1. trigonal BiScTeO6 (No. 163), (0001) surface: DFT-r2SCAN surface energy σ 0.65 J m-2
2. FeZnGa2 (P42/mnm): a learned potential, on a structure that the potential relaxed and DFT didn't volume after relaxation with a machine-learning interatomic potential instead of DFT 15.69 Å^3/atom, MLIP formation energy (MLIP-relaxed structure, no DFT relaxation) -0.127 eV atom⁻¹, energy relative to competing phases from a machine-learning potential, on a geometry optimized with the potential but not with DFT 41 meV per atom